Simulation summary

Within hybrid DFT (HSE06), Si on Al's site next to interstitial H in alpha-Al2O3 (R-3c) (charge -1, spin 1/2, about C3 symmetry, nucleus: Al with 6 O at 1.84 to 1.98 Å, 3.2 Å from the atom with the most spin, mean of 3 alike) is found to have a net spin on the atom (in its Voronoi cell) of 0.003 electrons, a net s spin on the atom (in its PAW sphere) of 0.001 electrons, a net p spin on the atom (in its PAW sphere) of 0.001 electrons and a net d spin on the atom (in its PAW sphere) of 0.001 electrons.
Within PBEsol on HSE06 geometries, the (H(i)–H(i)) defect complex in Si2N2O (disilicon dinitride oxide) (Cmc21) (charge +1, spin 1/2, about C1 symmetry, nucleus: Si with 1 O at 1.61 Å and 3 N at 1.70 to 1.82 Å, 3.35 Å from the atom with the most spin) (remark: this charge is never the stable one) is found to have a net spin on the atom (in its Voronoi cell) of 0.001 electrons.
The (Va(As)–Va(Ga)) defect complex in GaAs (gallium arsenide) (charge -1, spin 1/2, about Cs symmetry, nucleus: Ga with 4 As at 2.46 Å, 4.03 Å from the atom with the most spin, mean of 2 alike) was studied in PBEsol on HSE06 geometries (remark: this charge is never the stable one), where its net spin on the atom (in its Voronoi cell) equals 0.017 electrons.
Within PBEsol on HSE06 geometries, Au(i) in Si (silicon) (charge 0, spin 1/2, about Td symmetry, nucleus: Si with 4 Si at 2.34 to 2.35 Å, 4.83 Å from the atom with the most spin, mean of 4 alike) (remark: this charge is never the stable one; probably depends on the cell's size) is found to have a net spin on the atom (in its Voronoi cell) of 0.032 electrons.
Within hybrid DFT (HSE06), the (C(Si)–Mg(Si)) defect complex in quartz (silica) (P3221) (charge -1, spin 1/2, about C1 symmetry, nucleus: Si with 4 O at 1.60 to 1.66 Å, 1.66 Å from the atom with the most spin) is found to have a net spin on the atom (in its Voronoi cell) of -0.003 electrons, a net s spin on the atom (in its PAW sphere) of -0.004 electrons, a net p spin on the atom (in its PAW sphere) of -0.008 electrons and a net d spin on the atom (in its PAW sphere) of 0.003 electrons.
Within r2SCAN on HSE06 geometries, interstitial O next to interstitial O in 4H-SiC (P63mc) (4H polytype, charge -1, spin 1/2, about C1 symmetry, nucleus: C with 4 Si at 1.84 to 2.00 Å and 1 O at 2.10 Å, with the most spin) (remark: this charge is never the stable one) is found to have a net spin on the atom (in its Voronoi cell) of 0.359 electrons.
Va(Y) in cubic yttria (charge 0, spin 1/2, on the Y site with 6 O at a mean 2.28 Å, about C2 symmetry, nucleus: Y with 6 O at 2.16 to 2.57 Å, 2.57 Å from the atom with the most spin, mean of 2 alike) was studied in DD-PBE0 on HSE06 geometries, where its net spin on the atom (in its Voronoi cell) equals -0.001 electrons.
The (Va(Ge)–Va(Si)) defect complex in zinc blende SiGe (an ordered alloy, charge -2, spin 1, about Cs symmetry, nucleus: Si with 4 Ge at 2.40 to 2.44 Å, 4.33 Å from the atom with the most spin, mean of 4 alike) was studied in hybrid DFT (HSE06), where its net spin on the atom (in its Voronoi cell) equals 0.061 electrons, its net s spin on the atom (in its PAW sphere) equals 0.004 electrons, its net p spin on the atom (in its PAW sphere) equals 0.018 electrons and its net d spin on the atom (in its PAW sphere) equals 0.003 electrons.